Simulation summary

1. CF₃CHCHC(CF₃)O on the (101) face of Al/Cu-terminated θ-CuAl₂: r2SCAN+rVV10//rev-vdW-DF2 (remark: the same calculation in rev-vdW-DF2 missed its lab check on binding energies; the surface itself rearranges) adsorption free energy in the harmonic approximation at 200 °C and 10 Pa -1.04 eV, adsorption free energy in the harmonic approximation at 300 °C and 10 Pa -0.73 eV, adsorption free energy in the harmonic approximation at 400 °C and 10 Pa -0.43 eV